Q: What does PET-OMAD-S (machine-learned potential) give for a 2D sheet of GaIn3SSe3 (+1.5% in-plane biaxial strain)?
A: The energy relative to the unstrained cell is 3.300 meV/atom and the mean in-plane stress, positive in tension is 1.032 N/m.

Task: estimate the HSE06 result for RbMgF3 [Pm-3m] (on the lattice of KMgF3).
Answer: theoretical smallest direct gap 10.16 eV

Q: What does r2SCAN+rVV10 give for LiO5V2 [Pmmn] (remark: doubtful: it includes the strain energy of another functional's geometry)?
A: The formation energy is -2.57 eV per atom.

Q: What does PBEsol give for Ge3Sn [P-4m2]?
A: The volume is 25.8 Å³ per atom.

Q: What does PBE give for Ge3Ni3PtSi [Pm] ((001) in-plane biaxial strain of +0.8%)?
A: The density of states within about 0.2 eV of the Fermi level is 0.302 states/eV per atom, the energy relative to the unstrained cell is 1.282 meV/atom and the mean in-plane stress, positive in tension is 1.755 GPa.

Task: estimate the PBE result for cubic perovskite SrNbO3 [Pm-3m] (-1.2% biaxial strain in the (001) plane).
Answer: density 5.756 g/cm³, mean distance to the nearest neighbour 2.181 Å, shortest distance from Sr to its first shell of neighbours 2.838 Å, longest distance from Sr to its first shell of neighbours 2.866 Å and strain normal to the (001) plane 0.776 %

Q: What does LDA give for LiPbAlBi2 [Pmmm] (+1.2% biaxial strain in the (001) plane)?
A: The longest distance from Pb to its first shell of neighbours is 3.473 Å and the strain normal to the (001) plane is -1.052 %.

Task: estimate the PBE result for HfCrN [Cmmm].
Answer: density 10.82 g/cm³, mean distance to the nearest neighbour 2.050 Å, lattice constant a 6.457 Å, lattice constant b 7.708 Å, lattice constant c 3.017 Å and mean distance from the Cr site to its 3 nearest neighbours 1.966 Å